Simulation summary

## Mn2FeF6 [P42/mnm]
r²SCAN+U results
shear modulus: 30.5 GPa
modulus of elasticity in tension: 83.1 GPa
Poisson's ratio ν: 0.36
density ρ: 4.01 g/cm3
bulk modulus (K): 98.2 GPa
A^U: 2.3

## VCoRhPt [Pmmm]
r2SCAN meta-GGA results
shear modulus: 126 GPa
modulus of elasticity in tension: 315 GPa
Poisson's ratio ν: 0.25
density ρ: 12.7 g/cm3
bulk modulus (K): 208 GPa
A^U: 0.72

## Y5AuAl4 [P4/mmm]
r2SCAN meta-GGA results
shear modulus: 35.6 GPa
modulus of elasticity in tension: 91.5 GPa
Poisson's ratio ν: 0.28
density ρ: 5.32 g/cm3
bulk modulus (K): 70.5 GPa
A^U: 2.2

## CaYIr2Ge4 [Immm]
r2SCAN meta-GGA results
shear modulus: 51.6 GPa
modulus of elasticity in tension: 136 GPa
Poisson's ratio ν: 0.32
density ρ: 8.81 g/cm3
bulk modulus (K): 123 GPa
A^U: 0.62

## La3Ni8Ag [R3m]
r2SCAN meta-GGA results
shear modulus: 36.6 GPa
modulus of elasticity in tension: 99.4 GPa
Poisson's ratio ν: 0.36
density ρ: 8.91 g/cm3
bulk modulus (K): 116 GPa
A^U: 0.24

## C12HNF10 [C2]
r²SCAN+rVV10 results
shear modulus: 6.7 GPa
modulus of elasticity in tension: 17.8 GPa
Poisson's ratio ν: 0.33
density ρ: 2.23 g/cm3
bulk modulus (K): 17.1 GPa
A^U: 4.8

## Ti4ZnIn3 [P4/mmm]
r2SCAN meta-GGA results
shear modulus: 65.8 GPa
modulus of elasticity in tension: 163 GPa
Poisson's ratio ν: 0.24
density ρ: 6.87 g/cm3
bulk modulus (K): 103 GPa
A^U: 0.36

## LaTiSbO6 [P-31c]
r2SCAN meta-GGA results
shear modulus: 56.7 GPa
modulus of elasticity in tension: 151 GPa
Poisson's ratio ν: 0.33
density ρ: 5.48 g/cm3
bulk modulus (K): 139 GPa
A^U: 1.0

## BaSrTiO4 [I4mm]
r2SCAN meta-GGA results
shear modulus: 65.3 GPa
modulus of elasticity in tension: 166 GPa
Poisson's ratio ν: 0.27
density ρ: 5.52 g/cm3
bulk modulus (K): 121 GPa
A^U: 0.31

## Mg3Pt12Al [P4/mmm]
r2SCAN meta-GGA results
shear modulus: 88.7 GPa
modulus of elasticity in tension: 234 GPa
Poisson's ratio ν: 0.32
density ρ: 16.8 g/cm3
bulk modulus (K): 215 GPa
A^U: 0.52

## BaGaCr2O8 [P-3]
r²SCAN+U results
shear modulus: 33.4 GPa
modulus of elasticity in tension: 77.5 GPa
Poisson's ratio ν: 0.16
density ρ: 4.30 g/cm3
bulk modulus (K): 36.7 GPa
A^U: 0.48

## AgPd2AuO4 [P2/m]
r2SCAN meta-GGA results
shear modulus: 39.3 GPa
modulus of elasticity in tension: 108 GPa
Poisson's ratio ν: 0.38
density ρ: 9.15 g/cm3
bulk modulus (K): 137 GPa
A^U: 1.7

## Ag2As2Se5 [C2/m]
r²SCAN+rVV10 results
shear modulus: 11.6 GPa
modulus of elasticity in tension: 30.5 GPa
Poisson's ratio ν: 0.31
density ρ: 5.52 g/cm3
bulk modulus (K): 23.1 GPa
A^U: 1.8

## LaRuC2 [Amm2]
r2SCAN meta-GGA results
shear modulus: 46.3 GPa
modulus of elasticity in tension: 126 GPa
Poisson's ratio ν: 0.36
density ρ: 7.20 g/cm3
bulk modulus (K): 146 GPa
A^U: 2.4

## Sr2NiAuP2 [P-6m2]
r2SCAN meta-GGA results
shear modulus: 40.8 GPa
modulus of elasticity in tension: 104 GPa
Poisson's ratio ν: 0.28
density ρ: 6.30 g/cm3
bulk modulus (K): 74.7 GPa
A^U: 0.20

## 1T-TiS2 [P-3m1]
r²SCAN+rVV10 results
shear modulus: 30.9 GPa
modulus of elasticity in tension: 74.5 GPa
Poisson's ratio ν: 0.21
density ρ: 3.22 g/cm3
bulk modulus (K): 33.4 GPa
A^U: 3.8
experiment: density = 3.21 g/cm³ (polycrystal), bulk modulus = 45.9 GPa